DFT results

When Ni in place of one Si atom 1.4 Å below the Si-terminated NiSi2(111) surface is calculated with r2SCAN+rVV10 on rescaled rev-vdW-DF2 geometries (remark: the same calculation in rev-vdW-DF2 missed its lab check on pure metals), the E_f(Ni_Si) referenced to solid Si and FM bulk Ni is 0.06 eV and the segregation energy relative to the equivalent site 4.6 Å below the surface (negative if this site is favored) is 0.40 eV.

We ran LAK + Landauer transport on N at the asymmetric 35.4° grain boundary (1 -4 1)/(-11 -4 5) (Σ27) in L12 Al3Sc (energetically lowest configuration sampled, 1.88 solute atoms per square nanometre) (remark: the same calculation in r2SCAN missed its lab check on pure metals' clean boundaries; the solute changed the boundary's structure; a lower structure may exist) and found that its RA_doped − RA_clean is 0.126 fΩ m², its resistance–area product (RA) is 1.91 fΩ m², its electron reflection coefficient R (mean), (1 -4 1) side incidence is 52.6 %, its electron reflection coefficient R (mean), (-11 -4 5) side incidence is 51.5 % and its areal Landauer conductance is 0.2729 ×10¹⁵ S/m².

When the Ru/o-ZrO2/Ru stack in short circuit ((111)-oriented Pca2_1 film, (0001)-oriented metal) (6 cation layers thick, hcp Ru strained to match the film, abrupt interfaces, single domain, polarization relative to cubic fluorite) is calculated with HSE06 band edges on the r2SCAN+rVV10 line-up (remark: this method missed its lab check), the n-type Schottky barrier with polarisation pointing away from the interface is 2.04 eV, the electron barrier height for polarization directed toward the interface is 2.27 eV, the hole barrier Φ_h at the interface with negative bound polarization charge is 3.47 eV and the hole Schottky barrier height with polarization pointing toward the interface is 3.25 eV.

When an O atom (bonded to 2 Ga and 2 Zn; 3.95 Å from the defect) at interstitial H (charge -1; as H on metal; nearest metals Zn at 1.7 Å, Ga at 1.8 Å, Ga at 3.0 Å, Zn at 3.3 Å and Ga at 3.3 Å) in amorphous InGaZnO4 cooled from the melt at 3 K/ps is calculated with r²SCAN (remark: not checked against measurements; a learned potential made the glass; usually not the lowest form at this charge; includes a lasting rearrangement of the glass; without the cell's charged background, about 0.2 eV higher per unit of positive charge; with the core hole its sign may differ), the initial-state oxygen 1s core-electron binding energy minus its mean value in the film without defects is 0.79 eV and the initial-state ΔBE(O 1s) vs. the same atom without the defect is 0.08 eV.